- gaseous Ru(iPrCp), name: (isopropylcyclopentadienyl)ruthenium: ωB97M-V//ωB97X-D3(BJ) quartet-state electronic energy with respect to the doublet state 0.29 eV
- gaseous IrCl2Br⁻, doublet, anion of: bromodichloroiridium: ωB97M-V//ωB97X-D3(BJ) (remark: a ground state's spin is unsure) quartet-state electronic energy with respect to the doublet state 0.13 eV
- gaseous Ti(NH2)(NMe2)⁻, doublet, anion of: amido(dimethylamido)titanium: r2SCAN-D4//ωB97X-D3(BJ) quartet-state electronic energy with respect to the doublet state 0.24 eV
- gaseous Pt(OH)2⁺, doublet, cation of: dihydroxoplatinum: r2SCAN-D4//ωB97X-D3(BJ) (remark: a ground state's spin is unsure) quartet-state electronic energy with respect to the doublet state 0.22 eV
- gaseous MoOCl(OtBu)⁻, doublet, anion of: (tert-butoxo)chlorooxomolybdenum: r2SCAN-D4//ωB97X-D3(BJ) quartet-state electronic energy with respect to the doublet state 0.18 eV
- gaseous FeBr2(CO)4⁺, doublet, cation of: dibromotetracarbonyliron: B2GP-PLYP-D3(BJ)//ωB97X-D3(BJ) quartet-state electronic energy with respect to the doublet state 0.83 eV
- gaseous IrOF⁻, doublet, anion of: fluorooxoiridium: B2GP-PLYP-D3(BJ)//ωB97X-D3(BJ) quartet-state electronic energy with respect to the doublet state 0.49 eV
- gaseous Nb(NtBu)(NEt2)⁻, doublet, anion of: (tert-butylimido)(diethylamido)niobium: B2GP-PLYP-D3(BJ)//ωB97X-D3(BJ) (remark: a ground state's spin is unsure) quartet-state electronic energy with respect to the doublet state 0.01 eV
- gaseous TiCl2(NH3)⁻, doublet, anion of: amminedichlorotitanium: B2GP-PLYP-D3(BJ)//ωB97X-D3(BJ) (remark: a ground state's spin is unsure) quartet-state electronic energy with respect to the doublet state 0.11 eV
- gaseous FeBr(CO)3, name: bromotricarbonyliron: PBE0-D3(BJ)//ωB97X-D3(BJ) (remark: a ground state's spin is unsure) quartet-state electronic energy with respect to the doublet state 0.06 eV
- gaseous RuCpEt⁻, doublet, anion of: (cyclopentadienyl)(ethyl)ruthenium: r2SCAN-D4//ωB97X-D3(BJ) quartet-state electronic energy with respect to the doublet state 0.63 eV
- gaseous RhCp(NCMe)⁻, doublet, anion of: (acetonitrile)(cyclopentadienyl)rhodium: PBE0-D3(BJ)//ωB97X-D3(BJ) quartet-state electronic energy with respect to the doublet state 0.56 eV
- gaseous Zr(NMe2), name: (dimethylamido)zirconium: r2SCAN-D4//ωB97X-D3(BJ) (remark: a ground state's spin is unsure) quartet-state electronic energy with respect to the doublet state -0.06 eV
- gaseous IrF(NH2), name: amidofluoroiridium: B2GP-PLYP-D3(BJ)//ωB97X-D3(BJ) (remark: a ground state's spin is unsure; spin-contaminated) quartet-state electronic energy with respect to the doublet state 0.14 eV
- gaseous Zr(OH), name: hydroxozirconium: r2SCAN-D4//ωB97X-D3(BJ) quartet-state electronic energy with respect to the doublet state 0.02 eV
- gaseous OsMe4⁻, doublet, anion of: tetramethylosmium: B2GP-PLYP-D3(BJ)//ωB97X-D3(BJ) quartet-state electronic energy with respect to the doublet state 0.42 eV
- gaseous MoCp(allyl)⁻, doublet, anion of: (allyl)(cyclopentadienyl)molybdenum: ωB97M-V//ωB97X-D3(BJ) (remark: a ground state's spin is unsure) quartet-state electronic energy with respect to the doublet state 0.13 eV
- gaseous NH⁺, doublet, cation of: imidogen: ωB97M-V//ωB97X-D3(BJ) (remark: a ground state's spin is unsure) quartet-state electronic energy with respect to the doublet state 0.20 eV
- gaseous TaMeCl2⁻, doublet, anion of: dichloro(methyl)tantalum: PBE0-D3(BJ)//ωB97X-D3(BJ) (remark: a ground state's spin is unsure) quartet-state electronic energy with respect to the doublet state -0.12 eV
- gaseous TiF2⁻, doublet, anion of: titanium difluoride: r2SCAN-D4//ωB97X-D3(BJ) quartet-state electronic energy with respect to the doublet state 0.09 eV
- gaseous CoMe(CO)2⁺, doublet, cation of: dicarbonyl(methyl)cobalt: PBE0-D3(BJ)//ωB97X-D3(BJ) (remark: a ground state's spin is unsure) quartet-state electronic energy with respect to the doublet state 0.07 eV
- gaseous RuO2⁺, doublet, cation of: ruthenium dioxide: r2SCAN-D4//ωB97X-D3(BJ) quartet-state electronic energy with respect to the doublet state 0.34 eV
- gaseous HfCpMe⁻, doublet, anion of: (cyclopentadienyl)(methyl)hafnium: PBE0-D3(BJ)//ωB97X-D3(BJ) quartet-state electronic energy with respect to the doublet state 0.27 eV
- gaseous Mo(CO)(PMe3)⁻, doublet, anion of: carbonyl(trimethylphosphine)molybdenum: B2GP-PLYP-D3(BJ)//ωB97X-D3(BJ) (remark: a ground state's spin is unsure) quartet-state electronic energy with respect to the doublet state 0.16 eV
- gaseous Ni(NH2)2⁺, doublet, cation of: diamidonickel: PBE0-D3(BJ)//ωB97X-D3(BJ) (remark: a ground state's spin is unsure) quartet-state electronic energy with respect to the doublet state 0.03 eV
- gaseous PtOBr2⁺, doublet, cation of: dibromooxoplatinum: ωB97M-V//ωB97X-D3(BJ) quartet-state electronic energy with respect to the doublet state 0.55 eV
- gaseous IrF2Cl⁻, doublet, anion of: chlorodifluoroiridium: ωB97M-V//ωB97X-D3(BJ) (remark: a ground state's spin is unsure) quartet-state electronic energy with respect to the doublet state 0.07 eV
- gaseous Ru(MeCp)H⁻, doublet, anion of: hydrido(methylcyclopentadienyl)ruthenium: r2SCAN-D4//ωB97X-D3(BJ) (remark: a ground state's spin is unsure) quartet-state electronic energy with respect to the doublet state 0.13 eV
- gaseous ZrClI⁻, doublet, anion of: chloroiodozirconium: PBE0-D3(BJ)//ωB97X-D3(BJ) (remark: a ground state's spin is unsure) quartet-state electronic energy with respect to the doublet state -0.09 eV
- gaseous Rh(NH2)⁻, doublet, anion of: amidorhodium: PBE0-D3(BJ)//ωB97X-D3(BJ) quartet-state electronic energy with respect to the doublet state 0.18 eV
- gaseous RhOF2, name: difluorooxorhodium: PBE0-D3(BJ)//ωB97X-D3(BJ) quartet-state electronic energy with respect to the doublet state 0.47 eV
- gaseous MoCpMe(CO)⁻, doublet, anion of: carbonyl(cyclopentadienyl)(methyl)molybdenum: ωB97M-V//ωB97X-D3(BJ) quartet-state electronic energy with respect to the doublet state 0.31 eV